tetragonal Na₂La₂Hg₃ [I4/mmm, no. 139]
functional: r²SCAN+rVV10
atomic volume: 27.5 A^3/atom